Calculated properties

Q: What does HISS give for Hf on Si's site near the interface of monoclinic HfO2(001) on amorphous SiO2 (1.6 Å into the amorphous SiO2 from interface 2, at a site bonded to 4 O, Fermi level at the VBM of monoclinic HfO2, against hcp Hf and Si) (remark: one site in one model; includes a wider rearrangement of the stack; a hybrid's energy for a metal is a doubtful reference; not checked against measurements)?
A: The formation energy (charge -1) is 6.38 eV.